First-principles data

HSE06 on r2SCAN+rVV10 geometries run on HfO2:Ce (Pca2₁, Ce on 12.5% of cation sites), (001) film at +2% biaxial strain, one quasi-random Hf28Ce4O64 cell, uniform polarization reversal with the polar and spacer layers swapping roles finished: calculated bandgap (at the transition state) = 3.90 eV
DFT-LDA run on layered hexagonal (held flat) AlN with Ca on 16.7% of the cation sites and Ti on 16.7% of the cation sites, clamped to the wurtzite phase's (0001) plane at -1% biaxial strain, one quasi-random Al32Ca8Ti8N48 cell (remark: the same calculation in HSE06 missed its lab check) finished: calculated bandgap (counting any defect levels) = 0.51 eV